{"formula": "Al3ScC3", "sg": "P63/mmc", "xc": "HSE06, of the electrons alone, at long wavelengths", "Δn": 0.177, "refractive index n": 3.007}
{"formula": "Mg2HgZn2Se5", "sg": "C2", "case": "window: 50 100", "xc": "HSE06 hybrid DFT", "ν of the strongest IR band within 50–100 cm⁻¹ at the HSE06 level [1/cm]": 53, "integrated intensity of the most intense IR peak in the 50–100 cm⁻¹ region calculated with HSE06 [km/mol per formula unit]": 15, "volume-normalized sum of IR mode intensities from 50 to 100 cm⁻¹ calculated with HSE06 [km/mol per Å³]": 0.14, "IR intensity ratio I_peak/ΣI (strongest line within 50–100 cm⁻¹ over all lines in the full spectrum, HSE06) [%]": 1, "highest Γ-point phonon frequency without LO–TO splitting (HSE06) [1/cm]": 287}
{"formula": "Dy2MnTcO6", "sg": "P21/c", "case": "temperature: 300", "xc": "Boltzmann equation in PET-OMat, on a structure that the potential relaxed and DFT didn't", "highest-to-lowest directional ratio of lattice thermal conductivity κ_l at 300 K obtained by solving the BTE with a machine learning potential (MLP)": 1.22, "average phonon broadening relative to mode frequency at 300 K from the BTE with a machine-learning force field [%]": 4.30, "coherence fraction κ_C/κ_L at 300 K (MLIP, BTE) [%]": 22.00, "proportion of heat-carrying phonon scattering due to 4-phonon interactions at 300 K (Peierls-Boltzmann equation, machine-learning force field) [%]": 10.0, "MLIP-BTE mean free path Λ_50 at 50% thermal conductivity accumulation at 300 K [nm]": 18.2}
{"formula": "TiMnSe4", "sg": "P-3m1", "xc": "r2SCAN meta-GGA", "shear modulus G [GPa]": 16, "E-modulus [GPa]": 40}
{"formula": "NiSb2O4", "sg": "P42/mbc", "case": "(210) surface", "xc": "r2SCAN meta-GGA", "surface energy [J m-2]": 0.50}
{"formula": "Fe2ZnCu6Pb3S12", "sg": "I-4", "case": "(112) facet", "xc": "r2SCAN meta-GGA", "surface energy [J m-2]": 0.38}
{"formula": "Ir2Ba3O9", "sg": "R-3m", "xc": "r2SCAN meta-GGA", "magnetic moment [μB/atom]": 0.00}
{"formula": "Ga2GeTe", "sg": "I-42d", "xc": "Boltzmann equation in r2SCAN+rVV10", "off-diagonal fraction κ_OD/κ_L at 300 K (BTE, r2SCAN) [%]": 1.44, "max-to-min anisotropy ratio of the phonon thermal conductivity at 300 K from r²SCAN BTE calculations": 1.16, "lowest directional κ_L at 300 K (r2SCAN, phonon BTE) [W/(m·K)]": 9.57, "⟨Γ/ω⟩ (phonon BTE, r2SCAN, 300 K) [%]": 0.90, "average lattice thermal conductivity at 300 K from the Boltzmann transport equation with r2SCAN [W/(m·K)]": 10.56, "r²SCAN+rVV10 κ_l,avg at T = 300 K and grain size d = 20 nm [W/(m·K)]": 2.68}